Simulation summary

compound & symmetry & method & calculated bandgap [eV] \\
\hline
V3Br7Cl & No. 156 & HSE06 & 0.89 \\
Fe2CuAl & No. 139 & r2SCAN & 0.00 \\